Simulation summary

| Formula | Space group | Case | Theory | Remark | Result |
|---|---|---|---|---|---|
| amorphous HfO2 with 6.7 OH per nm² | - | reaction O-H* + SiMe2(nBu)(NMe2) → O-SiMe2(nBu)* + HNMe2 (SiMe2(nBu)(NMe2) = butyl(dimethylamino)dimethylsilane), 1.19 nm² cell, gas at 10 Pa | transition-state theory on HSE06-D3(BJ)//r2SCAN+rVV10 | r2SCAN+rVV10 missed its lab check on sticking probabilities; one patch of a glass that a learned potential made | log10 k<sub>r</sub> (reverse reaction, k<sub>r</sub> in s⁻¹) at 250 °C -8.1; log10 of the reactive sticking probability at 250 °C -6.5 |
| bare a-InGaZnO<sub>4</sub> surface | - | Si atom (bonded to 2 H and 2 I, and to O of the surface) of intact adsorbed SiH2I2, areal coverage of 0.86 per square nanometer | PBEsol ΔSCF on r2SCAN+rVV10 geometries | its lab check passed, but had no case like this; one small patch, and a learned potential made the glass; at best metastable, as a reacted form is lower | Si 2p3/2 XPS peak position on a binding-energy scale zeroed at the adsorbate-free surface's vacuum level and calibrated with one measured line 107.92 eV |
| β-Si<sub>3</sub>N<sub>4</sub>(10-10) slab with 6.8 HF adsorbed per nm² of its initially bare face | - | reaction HF(g) → HF(surface, split or whole), 1.32 nm² surface cell | RPBE//r2SCAN+rVV10 | not checked against measurements; a rebuilt layer, which a real surface needn't reach | mean energy of reaction for building up this coverage from zero -2.87 eV; avg. reaction energy, initial coverage 4.5 nm⁻², final coverage as stated -0.51 eV |
| tetragonal Al<sub>3</sub>V | I4/mmm | off-stoichiometric, +0.2 at.% V, Strukturbericht D0_22 | RPBE + transition-state theory with r2SCAN vibrations | the same calculation in r2SCAN missed its lab check on diffusion in compounds; uses lower magnetic states in which it wasn't relaxed; a lower path may exist | E<sub>a</sub>(V, ⊥ c, 300 °C) for net transport, non-tracer 2.15 eV; log10 of the mass-transport (not tracer) diffusion coefficient of V in cm²/s at 100 °C in the basal plane -33.0; log10 of the mass-transport (not tracer) diffusion coefficient of V in cm²/s at 300 °C in the basal plane -22.9; log10 of the mass-transport (not tracer) diffusion coefficient of V in cm²/s at 400 °C in the basal plane -20.1 |